First-principles data

At the ωB97X-D3(BJ) level, the transition state of the gas-phase ligand exchange PtH(CH3)2Cp + AlH3 → PtH2(CH3)Cp + AlH2(CH3) (2-step reaction in the singlet state, step 1) shows an Al-C bond distance (bond that forms during the reaction) of 2.39 Å and an Al-C Mayer bond order (bond formed by the reaction) of 0.31.

At the harmonic transition-state theory on RPBE//rev-vdW-DF2 level, the reaction Ta(CH3)3Cl2* → Ta(CH3)2Cl2* + CH3* on Al-terminated Al3Ta(110) precovered with 5.0 C2H5 per nm² (1.4 nm² cell) (remark: the barrier may be too high, as the path starts above the reactants' lowest state; a lower path may have been missed; may be too fast, as any rise to the separated fragments isn't counted; DFT didn't follow the whole path) shows a log10 of the reactive sticking coefficient at 300 °C, neglecting site blocking by the layer of -27.9.

According to DFT (LDA), anatase TiO2 co-doped with 1 B on Ti and 1 F on O sites per 16 formula units (relaxed to zero stress, lowest-energy configuration sampled, SG P1, axes as in ideal anatase, a ≤ b) (remark: not checked against measurements; includes local shifts around the defects) has a mean polar off-centring of titanium along the a axis of 0.006 Å, an average Ti polar off-centering along b of 0.005 Å and a polar displacement parallel to c averaged over titanium sites of 0.018 Å.

At the HSE06 on r²SCAN geometries level, an H atom (of a hydroxyl; nearest O at 0.973 and 2.21 Å; its O has Zn at 2.06 Å (which has 4 O), Zn at 2.15 Å (4 O), In at 2.25 Å (6 O)) at interstitial H (charge +1; as a hydroxyl; nearest metals Zn at 2.4 Å, Zn at 2.5 Å, In at 2.6 Å, Ga at 2.6 Å and Ga at 2.8 Å) in amorphous In-Ga-Zn oxide (In:Ga:Zn = 4:1:1) (remark: such values missed their lab check, which had only other elements; a learned potential made the glass) shows a nuclear quadrupole coupling constant C_Q of ²H of 0.281 MHz and a quadrupolar asymmetry parameter ηQ of 0.02.

According to ωB97M-V/SMD//B3LYP-D4, H3PO4-assisted hydrolysis of the Si–N bond in the SiBN cluster model Si(NH2)3-NHBH2 in aqueous solution (extra explicit waters: 3, etchant: 1 M, mechanism: associative) (remark: this method missed its lab check; the change with temperature is unreliable; probably overstates the barrier, as another protonated group would leave first; ωB97M-V's Si-N barriers are far below those from measured etch rates) has an effective activation Gibbs energy at 80 °C (maximum rise above the lowest preceding minimum, reactants and off-path minima included) of 95.5 kJ mol⁻¹, a log10 of the Eyring rate constant per bond (s⁻¹) at 80 °C and 1 M etchant of -1.3, an effective activation Gibbs energy at 160 °C (maximum rise above the lowest preceding minimum, reactants and off-path minima included) of 95.1 kJ mol⁻¹ and a log10 of the Eyring rate constant per bond (s⁻¹) at 160 °C and 1 M etchant of 1.5.

At the DFT (r2SCAN) level, near-interface oxygen vacancy in a-ZrO2/a-Al2O3 (0.6 Å into the amorphous ZrO2 from interface 1, site bonded to 3 Zr, EF at the VBM of amorphous ZrO2, vs. O2 molecules) (remark: one site in one model; not converged with the cell's size; not checked against measurements) shows a defect formation energy in charge state +1 of 2.64 eV.

According to r²SCAN+rVV10, the band of the antisymmetric C-H stretch of CH3 bonded to C (3 modes per cell) at the reacting site after the step O-H* + GaEt3 → O-GaEt2* + C2H6 on HfO2(-111) (monoclinic, hydroxylated, terminal OH 2.3/nm², bridging OH 2.3/nm²) (supercell cross-section 1.3 nm²) (remark: such values missed their lab check in r2SCAN+rVV10; the product may have lower forms) has a lowest harmonic frequency in the band of 3055 cm^-1 and a maximum harmonic wavenumber among the band's modes of 3077 cm^-1.

At the r²SCAN+rVV10 level, a gain peak (mostly the antisymmetric C-H stretch of CH3 bonded to N; the 4th highest in wavenumber of 5 such) in the infrared difference spectrum (after less before, reacting groups only, field normal to the surface, 20 cm-1 line width) of the step Hf(NMe2)4 → Hf(NMe2)3* + NMe2* on clean Al(111) (supercell cross-section 1.1 nm²) (remark: not checked against measurements; the product may have lower forms) shows a gain in integrated IR intensity per cell, taken as that of one line of matching height of 34 km/mol.